Calculated properties

* orthorhombic In3ZnPd4Ba2 (C222), neutral Pd vacancy (site 2 of 3), 30-atom host supercell: GGA-PBEsol electronic DOS in a window of about ±0.4 eV centered on the Fermi energy 0.532 states/eV per atom
* tetragonal Ni15CoMn4 (P4/mmm), Mn-site Cu (site 1 of 2), with 25% copper: GGA-PBEsol electronic DOS in a window of about ±0.4 eV centered on the Fermi energy 1.179 states/eV per atom, electron spin polarization in an energy window around EF -18.49 %, total spin magnetic moment of the cell 18.98 Bohr magnetons, highest spin magnetic moment among all atomic sites 3.114 Bohr magnetons